DFT results

| Formula | System | Method | Remark | Result |
|---|---|---|---|---|
| non-polar orthorhombic (Pbcn) HfO2 with Sc on 6.25% of the cation sites, compensating vacancies on 1.56% of the O sites and uncompensated vacancies on 1.56% of the O sites | unstressed, disorder represented by a single Hf30Sc2O62 quasirandom cell | r2SCAN+rVV10 | - | effective coordination number of Sc 5.4; mean Sc bond length 2.080 angstrom; effective coordination number of Hf 5.7; mean Hf bond length 2.077 angstrom; effective coordination number of O 2.9; mean O bond length 2.078 angstrom |
| scandium-doped tetragonal HfO2 (space group P42/nmc) with Sc on 12.5% of its cation sites and compensating vacancies on 3.12% of its O sites | epitaxially strained to the (111) plane of the polar phase at -2% biaxial strain, in its own lowest-energy orientation, single Hf28Sc4O62 SQS | r2SCAN+rVV10 | the tetragonal cell is distorted, and is tetragonal only on average | effective coordination number of Sc 5.8; mean Sc bond length 2.118 angstrom; effective coordination number of Hf 6.8; mean Hf bond length 2.135 angstrom; effective coordination number of O 3.5; mean O bond length 2.135 angstrom |
| wurtzite GaN with Sc on 50% of the cation sites, with the dopants confined to every second basal plane | stress-free, Ga24Sc24N48 cell | r2SCAN+rVV10 | - | effective coordination number of Sc 3.9; mean Sc bond length 2.056 angstrom; effective coordination number of Ga 4.0; mean Ga bond length 1.992 angstrom; effective coordination number of N 3.9; mean N bond length 2.022 angstrom |
| h-BN-like bulk GaN (layers kept flat) with 33.3 cat.% Sc overall and alternating Sc-containing and Sc-free basal planes | relaxed lattice, Ga32Sc16N48 simulation cell | r2SCAN+rVV10 | - | effective coordination number of Sc 4.6; mean Sc bond length 2.095 angstrom; effective coordination number of Ga 4.3; mean Ga bond length 2.032 angstrom; effective coordination number of N 4.4; mean N bond length 2.051 angstrom |